At the HSE06 level, F on O's site next to Li on Be's site in wurtzite BeO [P63mc] (in its lowest form at each charge) (remark: the pair may not be bound; not checked against measurements) shows a defect relaxation volume in charge state -2 at E_F = E_VBM of 14.9 Å³, a relaxation volume for q = -2, E_F at the CBM of -1.1 Å³, a ∂E^f/∂ε_biax, (001) plane, tensile ε > 0, q = -2, E_F = VBM of -380 meV/%, a strain sensitivity of the defect formation energy under [100] uniaxial tensile stress, signed minimum over orientations (q = -2, Fermi level at VBM) of -166 meV/% and a maximum strain derivative of the defect formation energy over orientations, uniaxial tension along [100], charge state -2, Fermi level at the VBM of -98 meV/%.